Calculated properties

- β-Si3N4(10-10) with 1.5 HCl/nm² adsorbed on the bare surface, simulation cell with a 1.32 nm² cross-section parallel to the surface: r2SCAN+rVV10 (remark: a rebuilt layer, which a real surface needn't reach) ⟨q_Bader⟩ before modification, surface Si sites taking up 1 added Cl 3.12 e, mean Bader charge of surface Si bonded to 1 added Cl, after modification 3.19 e, pre-modification average Si–N back-bond distance (bonds that remain unbroken) at surface Si sites that bind 1 added Cl 1.644 Å, avg. Si-N back bond length, modified surface, intact bonds, surface Si with 1 added Cl 1.719 Å
- amorphous InGaZnO4 with 6.0 oxygen atoms per nm² of its clean surface exchanged for chlorine at 2 Cl per O, simulation cell with a 1.16 nm² cross-section parallel to the surface: r2SCAN+rVV10 (remark: a rebuilt layer, which a real surface needn't reach; one patch of a glass that a learned potential made) average Bader atomic charge before the modification, for lifted surface In bonded to 4 of the added Cl 1.84 e, mean Bader charge after the modification, lifted surface In bonded to 4 Cl of the added atoms 1.67 e
- siloxane-bridged α-quartz SiO2(0001) with 0.7 HBr/nm² adsorbed on the bare surface, simulation cell with a 1.44 nm² cross-section parallel to the surface: r2SCAN+rVV10 (remark: a rebuilt layer, which a real surface needn't reach) ⟨q_Bader⟩ before modification, surface O sites taking up 1 added H -1.68 e, mean Bader charge of surface O bonded to 1 added H, after modification -1.49 e, pre-modification average O–Si back-bond distance (bonds that remain unbroken) at surface O sites that bind 1 added H 1.623 Å, avg. O-Si back bond length, modified surface, intact bonds, surface O with 1 added H 1.600 Å
- fluorinated (001) surface of monoclinic HfO2, with 7.6 bridging F per nm², after adsorbing 1.9 HF per nm², simulation cell with a 1.05 nm² cross-section parallel to the surface: r2SCAN+rVV10 (remark: the starting surface has a lower form) ⟨q_Bader⟩ before modification, surface O sites taking up 1 added H -1.22 e, mean Bader charge of surface O bonded to 1 added H, after modification -1.30 e, pre-modification average O–Hf back-bond distance (bonds that remain unbroken) at surface O sites that bind 1 added H 1.942 Å, avg. O-Hf back bond length, modified surface, intact bonds, surface O with 1 added H 2.084 Å